Simulation summary

| formula | case | method | remark | result |
|---|---|---|---|---|
| amorphous Ga-Zn-O with Ga:Zn = 1:1 | Ga atom (bonded to 5 O at 1.86 to 2.08 Å), undefected host, quenched structure no. 4 | HSE06 on r2SCAN geometries | such values missed their lab check; a learned potential made the glass | nuclear quadrupole coupling constant C_Q of ⁷¹Ga 7.1 MHz |
| TiN(001)/m-HfO<sub>2</sub>(010)/TiN(001) (+7.5 O/nm²) | Ti atom (bonded to 3 O at 1.92 to 2.19 Å and 3 N at 2.12 to 2.25 Å; bonded to the added O; 0.4 Å outside the electrode's outer plane) at O on N's site (0.3 Å into the electrode from the electrode's outer plane) in a stack | PBEsol ΔSCF on r2SCAN geometries | atoms' shifts narrowly missed their lab check; one small model of the interface | Ti 2p3/2 core-electron binding energy (CEBE) from the Fermi level, with one-line calibration to experiment 456.64 eV; Ti 2p XPS chemical shift from the mean line of the electrode interior in the defect-free stack 1.07 eV; initial-state term of the Ti 2p XPS chemical shift, measured from the mean peak position within the electrode of the model without the defect 1.05 eV; ΔE<sub>B</sub>(Ti 2p), final-state component, with zero at the mean line inside the electrode of the defect-free stack 0.02 eV |
| [VO(SO<sub>4</sub>)(H<sub>2</sub>O)<sub>4</sub>] in water | distorted octahedral, doublet, ligand bound by 1 sulfuryl O; ligand, in any protonation state: sulfate | B3LYP-D4/C-PCM with no outer waters | - | length of the O–H bond to the most positive H atom 0.972 Å; zero-point vibrational energy 319.1 kJ/mol; coordination number of vanadium 6 |
| the aqueous cleavage of the Si-O bond of Si(OH)2-O in the ring Si(OH)2O(SiH2O)2 (a cluster model of strained SiO2) by HF with HCl | 3 further explicit waters, etchant at 1 mol/L, its parts already together, associative path | ωB97M-V/SMD//B3LYP-D4 | this method missed its lab check; in ωB97M-V/SMD it lies below a neighboring minimum, so is no barrier from that side; the vibrations don't confirm a saddle | ΔG(separated reactants → TS2) at 25 °C (H transfer) 45.6 kJ/mol |